DFT results

formula  functional  remark  result
SiFCH3* → SiCH3* + F* step on the Si-terminated IrSi(011) slab (axes b < a < c)  harmonic transition-state theory on optB88-vdW//rev-vdW-DF2  the same calculation in rev-vdW-DF2 missed its lab check on barriers  200 °C forward rate constant, log10(k/s⁻¹) 7.1; 300 °C forward rate constant, log10(k/s⁻¹) 8.1; 400 °C forward rate constant, log10(k/s⁻¹) 8.8; log10 of the reverse rate coefficient in s⁻¹ per surface site at 300 °C, for unit coverages of the reacting species 8.3
CH<sub>3</sub>CHCHC* → CH<sub>3</sub>CCHC* + H* on Ru(10-15)  harmonic transition-state theory on optB88-vdW//rev-vdW-DF2  the same calculation in rev-vdW-DF2 missed its lab check on barriers  200 °C forward rate constant, log10(k/s⁻¹) 10.6; 300 °C forward rate constant, log10(k/s⁻¹) 11.0; 400 °C forward rate constant, log10(k/s⁻¹) 11.3; log10 of the reverse rate coefficient in s⁻¹ per surface site at 300 °C, for unit coverages of the reacting species 7.0
SiHOCH<sub>3</sub>* → SiOCH<sub>3</sub>* + H* on Si-terminated HfSi(210) (b < c < a)  harmonic transition-state theory on rev-vdW-DF2  this method missed its lab check on barriers  200 °C forward rate constant, log10(k/s⁻¹) 8.8; 300 °C forward rate constant, log10(k/s⁻¹) 9.6; 400 °C forward rate constant, log10(k/s⁻¹) 10.2; log10 of the reverse rate coefficient in s⁻¹ per surface site at 300 °C, for unit coverages of the reacting species 11.5
Ti(C<sub>2</sub>H<sub>4</sub>)Br<sub>3</sub>* → TiBr<sub>3</sub>* + C<sub>2</sub>H<sub>4</sub>* step on the Al-terminated (110) facet of γ-TiAl  harmonic transition-state theory on optB88-vdW//rev-vdW-DF2  the same calculation in rev-vdW-DF2 missed its lab check on barriers  200 °C forward rate constant, log10(k/s⁻¹) 7.7; 300 °C forward rate constant, log10(k/s⁻¹) 8.7; 400 °C forward rate constant, log10(k/s⁻¹) 9.4; log10 of the reverse rate coefficient in s⁻¹ per surface site at 300 °C, for unit coverages of the reacting species 12.8
elementary step CH<sub>3</sub>CH<sub>2</sub>OH* + O* → CH<sub>3</sub>CH<sub>2</sub>O* + OH* on Mo(110)  harmonic transition-state theory on r2SCAN+rVV10//rev-vdW-DF2  the same calculation in rev-vdW-DF2 missed its lab check on barriers  log10 k<sub>fwd</sub> (s⁻¹ per site, unit coverages) at 200 °C 12.2; log10 k<sub>fwd</sub> (s⁻¹ per site, unit coverages) at 300 °C 12.3; log10 k<sub>fwd</sub> (s⁻¹ per site, unit coverages) at 400 °C 12.3; log10 of the reverse rate coefficient in s⁻¹ per surface site at 300 °C, for unit coverages of the reacting species 7.7
the reaction Al(CH3)BrCl* → AlBrCl* + CH3* on Al-terminated Al3Ti(110)  harmonic transition-state theory on optB88-vdW//rev-vdW-DF2  the same calculation in rev-vdW-DF2 missed its lab check on barriers  200 °C forward rate constant, log10(k/s⁻¹) 8.5; 300 °C forward rate constant, log10(k/s⁻¹) 9.1; 400 °C forward rate constant, log10(k/s⁻¹) 9.6; log10 of the reverse rate coefficient in s⁻¹ per surface site at 300 °C, for unit coverages of the reacting species 11.5; log10 of the fraction of gas-phase collisions with the surface that lead to reaction at 300 °C 0.0
reaction Mo((CH3)3CN)2* → Mo((CH3)3CN)* + (CH3)3CN* on Si-terminated tetragonal MoSi2(112)  harmonic transition-state theory on rev-vdW-DF2  this method missed its lab check on barriers; the saddle has no imaginary mode on a rigid slab; a much lower path may exist  200 °C forward rate constant, log10(k/s⁻¹) -0.8; 300 °C forward rate constant, log10(k/s⁻¹) 1.5; 400 °C forward rate constant, log10(k/s⁻¹) 3.1; log10 of the reverse rate coefficient in s⁻¹ per surface site at 300 °C, for unit coverages of the reacting species -0.3
elementary step CHC* → C2* + H* at the Hf/N-terminated (100) surface of HfN  harmonic transition-state theory on rev-vdW-DF2  this method missed its lab check on barriers; the program warned about an electronic state  200 °C forward rate constant, log10(k/s⁻¹) -2.0; 300 °C forward rate constant, log10(k/s⁻¹) 0.6; 400 °C forward rate constant, log10(k/s⁻¹) 2.5; log10 of the reverse rate coefficient in s⁻¹ per surface site at 300 °C, for unit coverages of the reacting species 3.2